At the HISS level, tungsten substituting for tantalum (next to 6 Nb and 2 Ta) in orthorhombic Ta3Nb13 [Amm2] (sublattice concentration 1/6) shows a density of electronic states g(E) within roughly 0.4 eV on either side of the Fermi level of 1.085 states/eV per atom. At the r²SCAN level, the tetragonal Nb6WPd(100) surface [I4/mmm] (4.6 Å thin film) shows a density of electronic states g(E) within roughly 0.2 eV on either side of the Fermi level of 1.256 states/eV per atom. According to PBEsol+DMFT, hexagonal V2RhC [P63/mmc] has a largest local d moment surviving at long times in the paramagnet of 0.141 μ_B, a maximum instantaneous local moment of a d shell of 1.771 μ_B and an effective mass enhancement of 1.195. According to PET-OMat-S (machine-learned potential), triclinic Sn3SbBi3 [P-1] has a compression modulus of 43 GPa. At the r²SCAN level, orthorhombic ZrTiGeSi3 [C2221] shows an a-axis lattice constant of 5.007 Å, a lattice parameter b of 8.558 Å and a c-axis lattice parameter of 8.831 Å. According to DFT-LDA, the hexagonal RbAlPH(11-20) surface [P63mc] (9.9 Å thin film) has a CBM depth below vacuum of 2.1 eV. At the r²SCAN level, a neutral cobalt monovacancy in cubic MnRuCoSi [F-43m] (32-atom cell, μi = μi(pure element)) (remark: doubtful) shows a defect formation energy of 1.6 eV. According to mBEEF, the tetragonal BaMg2AuAg(100) surface [I4mm] (6.7 Å thin film) has a work function φ of 3.4 eV.